Simulation summary

the reaction N2H4* + F* → NH2NH* + HF* on Ru(0001) by r²SCAN+rVV10//rev-vdW-DF2 (remark: the same calculation in rev-vdW-DF2 missed its lab check; a lower minimum lies just before the saddle) => activation barrier from the separately adsorbed reactants 0.55 eV
C₂H₅* + O* → C₂H₄* + OH* step on the (321) surface of Mo by RPBE//rev-vdW-DF2 => activation barrier from the separately adsorbed reactants 1.58 eV